According to DFT-r2SCAN, a neutral silicon antisite on the carbon site (site 2 of 2) in Si₆GeC₅ (space group P31m) (36 atoms/cell) has a mean outward relaxation of the nearest neighbours around the defect of 0.258 Å and a maximum host-atom displacement Δr_max of 0.313 Å.

At the DFT-PBE level, a neutral N vacancy (site 1 of 2) in HfTi2N3 (space group Immm) (30-atom cell) shows a mean outward relaxation of the nearest neighbours around the defect of 0.061 Å and a maximum host-atom displacement Δr_max of 0.084 Å.

According to DFT-PBE, a neutral aluminum antisite on the vanadium site (5-fold site) in AlVC₂ (space group P3m1) (32 atoms/cell) has a mean outward relaxation of the nearest neighbours around the defect of 0.064 Å and a maximum host-atom displacement Δr_max of 0.087 Å.

At the DFT-r2SCAN level, a neutral Si vacancy (next to 4 Si) in Si5C3 (space group P-43m) (32-atom cell) shows a mean outward relaxation of the nearest neighbours around the defect of -0.115 Å and a maximum host-atom displacement Δr_max of 0.115 Å.